rutile tin dioxide, Be atom occupying a Sn lattice site (Be_Sn) | r2SCAN with HSE06 band edges | E(+1/+2) - E_VBM 0.80 eV | E_CBM - E(+1/+2) 2.04 eV | E(−2/−1) - E_VBM 1.78 eV | E_CBM - E(−2/−1) 1.05 eV
bismuth telluroiodide in P21/m, No. 11, Pb atom occupying a Bi lattice site (Pb_Bi), chemical potential limit: equilibrium with host decomposition phases | r2SCAN+rVV10 with HSE06 band edges (remark: further charges may be stable) | formation energy at the VBM for charge state -1 1.39 eV